First-principles data

Compound, Symmetry, Case, Theory, Remark, b(¹⁸³W) (hyperfine tensor with A∥ = a + 2b) [MHz]
monoclinic HfO2, P21/c, "Sc on Hf's site next to W on Hf's site, charge +2, spin 1/2, about C1 symmetry, nucleus: W with 7 O at 1.85 to 2.25 Å, part of the defect, 3.66 Å from the atom with the most spin", PBEsol on HSE06 geometries, transition-metal guests' couplings missed their lab check; the isotropic part lacks core polarization, 0.17